Calculated properties

Q: What does r2SCAN on r2SCAN+rVV10 geometries give for a freestanding (0001)-oriented α-Al2O3 (corundum structure, R-3c) film 7 cation layers thick (2×2 periodicity, unpassivated, La substituted for Al at 1 per 78 Å² cell in cation layer 2 from the surface, orientation indexed to a = 4.8 Å, b = 4.8 Å, c = 13.0 Å) (remark: not checked against measurements)?
A: The solution energy (taking up hexagonal La2O3 and giving off corundum) is 2.902 eV per La and the vacuum-level offset of the doped film minus that of the undoped film (dopant-side face relative to the opposite face) is -1.02 eV.

Task: estimate the one-shot HSE06 on r2SCAN+rVV10 orbitals and geometries result for a free-standing (110) film of 6 cation layers cut from rutile (P42/mnm) TiO2 (2×1 cell, bare, doped with 1 La for Ti and 1 interstitial H per 38 Å² cell, dopants in the second cation layer) (remark: not checked against measurements).
Answer: solution energy (taking up hexagonal La2O3 and H2O and giving off rutile TiO2) 1.090 eV per La

Task: estimate the LDA on r2SCAN+rVV10 geometries result for a free-standing (001) slab of polar orthorhombic (Pca21) ZrO2 with 6 cation layers (polar axis ∥ c, 1×2 cell (53 Å²), per cell: 2 OH⁻ added on the (+) face, as many H⁺ on the (−) face, 2 mid-film Zr replaced by La, 1 O vacancy) (remark: not checked against measurements; the doped film is only metastable; includes a rearrangement of a face).
Answer: reaction energy for La doping that consumes hexagonal La2O3 and yields monoclinic ZrO2 -0.036 eV per La

Task: estimate the r2SCAN on r2SCAN+rVV10 geometries result for a free-standing (001) slab of polar orthorhombic (Pca21) Hf0.5Zr0.5O2 with 6 cation layers (polar axis c, Hf and Zr in alternate planes, 1×2 cell, with 2 × (OH⁻ added on the positive face and H⁺ added on the negative face), doped with 1 La for Hf and 1 F for O per 53 Å² cell, dopants in the middle layers) (remark: not checked against measurements; includes a lasting rearrangement of the host; includes a rearrangement of a face).
Answer: La incorporation energy from hexagonal La2O3 and HF with monoclinic HfO2 and H2O formed -0.822 eV per La

Task: estimate the r2SCAN+rVV10 result for the 7-cation-layer free-standing (0001) slab of hexagonal wurtzite AlN (P63mc) (2×2 periodicity with 3 × (OH⁻ on the positive-polarization face + H⁺ on the negative-polarization face), La_Al doping of 1 per 33 Å² cell in the outermost cation layer at the positive-polarization face) (remark: not checked against measurements; includes a lasting rearrangement of the host).
Answer: solution energy (taking up rock-salt LaN and giving off wurtzite AlN) -1.748 eV per La